Computed values

Within r²SCAN+rVV10, the tetragonal BiOCl(001)/monoclinic ZrS3(001) interface is found to have a work of separation of 0.227 J/m², a shortest distance across of 3.33 Å and an interface dipole of 0.0817 eV.

the cubic BaO(100)/cubic RbF(100) heterojunction was studied in r²SCAN+rVV10 with HSE06 band edges, where its valence offset (film less substrate) equals 3.85 eV and its conduction offset (film less substrate) equals -0.669 eV.

In0.375Ga0.625As0.875Sb0.125/Al0.75Ga0.25As0.1875Sb0.8125, pseudomorphic on InP(001) was studied in HSE06 + SOC, where its electron barrier from the first layer into the second equals 0.874 eV, its hole barrier from the first layer into the second equals -0.192 eV, its calculated first layer's gap equals 0.502 eV and its calculated second layer's gap equals 1.18 eV.

the trigonal Mg3Sb2(0001)/rhombohedral RbHoO2(10-14) interface was studied in r²SCAN+rVV10, where its work of separation equals 1.02 J/m², its shortest distance across equals 1.96 Å and its interface dipole equals 2.11 eV.

the tetragonal AgTcO4(112)/monoclinic YNbO4(22-1) interface was studied in r²SCAN+rVV10, where its work of separation equals 1.47 J/m², its shortest distance across equals 2.40 Å and its interface dipole equals 0.0309 eV.

Within r²SCAN+rVV10, P63/mmc MoSe2(0001) on C2/c BiO2(100) is found to have a work of separation of 0.253 J/m², a shortest distance across of 3.41 Å and an interface dipole of 0.0337 eV.

the cubic SrF2(111)/orthorhombic RuGa2(001) heterojunction was studied in r²SCAN+rVV10 with HSE06 band edges, where its valence offset (film less substrate) equals -6.13 eV and its conduction offset (film less substrate) equals 2.36 eV.

R-3m Sb(0001) on P63mc BeO(10-10) was studied in r²SCAN+rVV10 (remark: this method failed a lab check: work of separation), where its work of separation equals 0.312 J/m².

Within r²SCAN+rVV10, Fm-3m LiF(100) on Fm-3m ThO2(111) is found to have a work of separation of 0.529 J/m², a shortest distance across of 2.04 Å and an interface dipole of -0.618 eV.

Within r²SCAN+rVV10 with HSE06 band edges, the cubic RbCl(100)/orthorhombic Si2CN4(100) heterojunction is found to have a valence offset (film less substrate) of -0.257 eV and a conduction offset (film less substrate) of 0.267 eV.

Within HSE06 + SOC, InAs/In0.0625Al0.5625Ga0.375As0.25Sb0.75, pseudomorphic on InP(001) is found to have an electron barrier from the first layer into the second of 1.14 eV, a hole barrier from the first layer into the second of -0.296 eV, a calculated first layer's gap of 0.319 eV and a calculated second layer's gap of 1.17 eV.

Within r²SCAN+rVV10, the cubic Ca(100)/hexagonal Os(10-10) interface is found to have a work of separation of 2.72 J/m², a shortest distance across of 2.90 Å and a contact potential of -2.36 eV.

Within r²SCAN+rVV10, the TaN(10-10) [P-6m2]/cubic MgO(100) interface, fit 2 (remark: this method failed a lab check: work of separation) is found to have a work of separation of 0.484 J/m².

the hexagonal TiB2(10-11)/cubic ScAl3(100) interface was studied in r²SCAN+rVV10, where its work of separation equals 3.12 J/m², its shortest distance across equals 2.27 Å and its contact potential equals 0.850 eV.

the tetragonal CrO2(100)/cubic TbHg(110) interface was studied in r²SCAN+rVV10, where its work of separation equals 3.95 J/m², its shortest distance across equals 2.11 Å and its contact potential equals 2.61 eV.

the hexagonal AlN(10-10)/SiO2(110) [I-42d] interface was studied in r²SCAN+rVV10, where its shortest distance across equals 1.71 Å.

PbTiO3/CaZrO3, pseudomorphic on SrTiO3(001) was studied in a dielectric-dependent hybrid + SOC, where its hole barrier from the first layer into the second equals 1.51 eV, its calculated first layer's gap equals 2.41 eV and its calculated second layer's gap equals 6.23 eV.

the monoclinic HfO2(10-1)/monoclinic Te2O5(001) heterojunction was studied in r²SCAN+rVV10 with HSE06 band edges, where its valence offset (film less substrate) equals 0.0326 eV and its conduction offset (film less substrate) equals 2.36 eV.

Within r²SCAN+rVV10, the cubic SrF2(110)/tetragonal Ba2SnO4(001) interface, fit 2 is found to have a work of separation of 0.478 J/m², a shortest distance across of 2.68 Å and an interface dipole of 0.593 eV.

Within r²SCAN+rVV10 with HSE06 band edges, Ir(001)/Ga2O3(100) (β-gallia structure) is found to have an electron barrier of 0.803 eV. In experiments on Ir on Ga2O3 (β), the Schottky barrier for electrons is 1.29 eV (n-type, e-beam evaporated contact, ideality factor 1.45, I-V).

the trigonal MgCl2(0001)/hexagonal WS2(0001) interface was studied in r²SCAN+rVV10, where its work of separation equals 0.220 J/m², its shortest distance across equals 3.50 Å and its interface dipole equals -0.0329 eV.

Al3Nb2Hf3N (P6_3/mcm, #193) was studied in GGA-PBEsol, where its density equals 9.22 g/cm³, its energy above competing phases equals 6 meV/atom and its states at Fermi level equals 0.67 per eV per atom.

monolayer WSe2 on TiS2 was studied in r²SCAN+rVV10 with HSE06 band edges (remark: this method failed a lab check: a barrier's change between two contacts, against spectra), where its electron barrier equals 1.87 eV and its hole barrier equals -0.123 eV.

Within r²SCAN+rVV10, the orthorhombic LaRh(010)/cubic LiF(100) interface is found to have a shortest distance across of 2.80 Å and an interface dipole of 1.17 eV.